{"formula": "CdAl2", "sg": "Fm-3m", "xc": "DFT-r2SCAN", "near-Fermi-level density of states (DOS, window half-width ≈ 0.2 eV) [states/eV per atom]": 0.291, "mean Fermi velocity ⟨vF⟩ [10⁵ m/s]": 11.20}
{"formula": "monoclinic In2GaAs2Bi", "sg": "Cm, monoclinic", "xc": "DFT-PBEsol", "near-Fermi-level density of states (DOS, window half-width ≈ 0.2 eV) [states/eV per atom]": 0.056, "Voigt–Reuss–Hill shear modulus [GPa]": 23.37, "Hill-averaged Young's modulus [GPa]": 60.67, "polycrystalline Poisson's ratio ν (Hill average)": 0.298, "longitudinal sound velocity vl (polycrystalline) [km s⁻¹]": 3.602, "aggregate shear-wave velocity VS [km s⁻¹]": 1.932}